Calculated properties

Task: estimate the r²SCAN+rVV10 result for Cs2OsONI5 in I4mm.
Answer: shear modulus 6.1 GPa and modulus of elasticity 15.6 GPa

Q: What does r²SCAN give for SrHgSn in P6_3mc?
A: The shear modulus is 23 GPa and the modulus of elasticity is 57 GPa.

Q: What does r²SCAN give for CaYbF4 in P4/nmm?
A: The shear modulus is 41 GPa and the modulus of elasticity is 108 GPa.

Q: What does r²SCAN give for YPd2Cd in Fm-3m?
A: The shear modulus is 26 GPa and the modulus of elasticity is 72.1 GPa.

Task: estimate the r²SCAN result for Ba6CdSn3Nb2O18 in P-3m1.
Answer: shear modulus 84 GPa and modulus of elasticity 211 GPa

Q: What does r²SCAN give for CoNiBeSi in F-43m?
A: The shear modulus is 124 GPa and the modulus of elasticity is 314 GPa.

Task: estimate the r²SCAN result for GdCo2NiB2 in Cmmm.
Answer: shear modulus 119.5 GPa and modulus of elasticity 299 GPa

Q: What does r²SCAN+rVV10 give for RbBrF2 in R-3m?
A: The shear modulus is 11.1 GPa and the modulus of elasticity is 29 GPa.

Task: estimate the r²SCAN result for NaPd2In in Cmmm (no spin).
Answer: shear modulus 32.5 GPa and modulus of elasticity 87.6 GPa

Task: estimate the r²SCAN result for BiSbO4 in P2/c.
Answer: shear modulus 61 GPa and modulus of elasticity 159 GPa

Task: estimate the r²SCAN result for antiperovskite Ca3SnO.
Answer: shear modulus 52 GPa and modulus of elasticity 121 GPa

Q: What does r²SCAN give for Tb2(AsO4)(PO4) in Pc?
A: The shear modulus is 61 GPa and the modulus of elasticity is 159 GPa.

Q: What does r²SCAN give for Co2AlSi in Fm-3m?
A: The shear modulus is 122.6 GPa and the modulus of elasticity is 311 GPa.

Task: estimate the r²SCAN result for ScMgIr2 in Fm-3m.
Answer: shear modulus 79.3 GPa and modulus of elasticity 206 GPa

Task: estimate the r²SCAN result for Ba2HoSbO6 in Fm-3m.
Answer: shear modulus 90 GPa and modulus of elasticity 225 GPa

Task: estimate the r²SCAN result for TbSc4S5 in P6_3/mmc.
Answer: shear modulus 60 GPa and modulus of elasticity 152 GPa

Q: What does r²SCAN give for LuB4 in P4/mbm?
A: The shear modulus is 132.9 GPa and the modulus of elasticity is 322 GPa.

Task: estimate the r²SCAN result for YbAg5 in F-43m.
Answer: shear modulus 26 GPa and modulus of elasticity 70.6 GPa

Task: estimate the r²SCAN result for EuNbN2 in R-3m.
Answer: shear modulus 129.5 GPa and modulus of elasticity 322 GPa

Task: estimate the r²SCAN result for BaMg2S3 in Cmc2_1.
Answer: shear modulus 13 GPa and modulus of elasticity 36 GPa

Q: What does r²SCAN give for Mg3V6C2N6 in P-31m?
A: The shear modulus is 157.4 GPa and the modulus of elasticity is 379 GPa.

Q: What does GGA-PBEsol give for Nb6SnBi in Pm-3?
A: The shear modulus is 54 GPa and the modulus of elasticity is 147 GPa.

Q: What does r²SCAN+rVV10 give for Tl4BaI6 in P4/mnc?
A: The shear modulus is 5.8 GPa and the modulus of elasticity is 15.4 GPa.

Q: What does r²SCAN give for LiBaF3 in Pm-3m?
A: The shear modulus is 49 GPa and the modulus of elasticity is 123 GPa.
Experimentally, it has a shear modulus of 45.78 GPa (single crystal, 293 K, Hill average of single-crystal constants, ultrasonic pulse).

Q: What does r²SCAN give for cubic KTaO3?
A: The shear modulus is 135 GPa and the modulus of elasticity is 334 GPa.
Experiment gives KTaO3 (Pm-3m) a shear modulus of 124 GPa and a Young's modulus of 316 GPa.

Task: estimate the r²SCAN result for K2TaO3(OH) in Cm.
Answer: shear modulus 40.9 GPa and modulus of elasticity 102 GPa

Q: What does GGA-PBEsol give for ScCrC2 in Pmmn?
A: The shear modulus is 132 GPa and the modulus of elasticity is 330 GPa.

Task: estimate the r²SCAN result for LiNi2Ga3 in P6/mmm.
Answer: shear modulus 47 GPa and modulus of elasticity 122 GPa

Task: estimate the r²SCAN result for Hf2Pd2GaBi in P-4m2.
Answer: shear modulus 55 GPa and modulus of elasticity 144 GPa

Q: What does r²SCAN give for MgCuAs in Pnma?
A: The shear modulus is 43 GPa and the modulus of elasticity is 112 GPa.

Task: estimate the r²SCAN result for KTeOF3 in P4_2/n.
Answer: shear modulus 13 GPa and modulus of elasticity 33 GPa

Q: What does r²SCAN+rVV10 give for chalcopyrite-type ZnSiP2?
A: The shear modulus is 59.8 GPa and the modulus of elasticity is 149 GPa.